Crystal & Symmetry & System & Method & Result \\
\hline
YGaS$_3$ & Ama2 & (010) surface plane & r2SCAN+rVV10 & surface energy per unit area 0.09 J m-2 \\
KHg$_4$Ga$_5$S$_{12}$ & P1 & - & r²SCAN & shallow-donor binding energy in the hydrogenic effective-mass approximation 21.97 meV; a$_B$* of a hydrogen-like donor 25.4 Å; total (electronic + ionic) dielectric constant ε$_0$ for screening of a point charge 12.9 \\
Ba$_2$CaCu$_2$Si$_2$ & R-3m & - & r2SCAN+rVV10 & density 4.17 g cm⁻³; E$_{hull}$ (compound itself excluded from the hull) 47 meV per atom; cohesion energy 3.87 eV atom⁻¹; density of states at the Fermi level 0.40 per eV per atom \\
Sr2IrSbO6(101) slab & P21/c, monoclinic & - & r²SCAN & surface energy per unit area 1.08 J m-2 \\
La$_3$O$_3$(OH)Se & R-3m & - & optB86b-vdW & density 5.93 g cm⁻³; E$_{hull}$ (compound itself excluded from the hull) 12 meV per atom \\
Sc$_8$InS$_4$ & I4/m & - & r²SCAN & magnetization M 0.00 μ_B/atom \\
Cs8PdI6(112) slab & I4/mmm, tetragonal & - & r2SCAN+rVV10 & surface energy per unit area 0.19 J m-2 \\
inverse spinel MgAl$_2$O$_4$ & P4$_1$22 & - & TASK & computed TASK band gap indirectness (E$_{dir}$ − E$_g$) 0.00 eV \\
Li5Ag5Sc6In4O20 & C2/m & - & r²SCAN & magnetization M 0.00 μ_B/atom \\
Sr2P7Br & P213 & interstitial H & r2SCAN, against HSE06's band edges & E$_C$ − E$_D$ 1.16 eV; ionisation energy of the defect's deepest level with respect to the closer band edge 1.16 eV; acceptor ionisation energy (E$_A$ − E$_V$) 1.68 eV \\
CoInGa$_2$(BO$_3$)$_4$ & R-3 & - & r²SCAN & density 5.15 g cm⁻³; E$_{hull}$ (compound itself excluded from the hull) 24 meV per atom; cohesion energy 5.79 eV atom⁻¹ \\
CeNi$_5$ & P6/mmm & - & r2SCAN, from the Fermi surface & average plasma frequency 3.42 eV \\